{"formula": "OH-terminated m-ZrO2(-111) (4.5 bridging OH nm⁻²)", "case": "surface Zr atom (bonded to 6 O; 1.3 Å below the adsorbate-free surface's top heavy atom) beside the adsorbed product of the step OH* + aniline → NHPh* + H2O, coverage 0.75 per nm²", "xc": "HSE06 ΔSCF on r2SCAN+rVV10 geometries", "remark": "its lab check passed, but had no case like this; the product may have lower forms; less sure for a transition metal in a compound", "XPS chemical shift of Zr 3d5/2 from the substrate component [eV]": 0.42}